DFT results

[DFT-PBEsol] RhNi₃ (#221): bulk modulus B_0 = 234 GPa
[DFT-PBEsol] PtSnSe₄ (#74): θ_D from elastic constants = 204.4 K
[DFT (LDA)] Ta2Sn2S7Se (P3m1), -1.5% uniaxial strain along [11-20]: electronic density of states near the Fermi level (within about 0.4 eV) = 0.307 states/eV per atom
[DFT-HSE06] ZnPtMo (#99): elastic constant C33 = 219.7 GPa, elastic constant C44 = 103.9 GPa, Hill-averaged Poisson ratio = 0.264, polycrystalline longitudinal elastic wave velocity v_l = 4.860 km s⁻¹, polycrystalline shear wave velocity = 2.752 km s⁻¹, θ_D from elastic constants = 370.9 K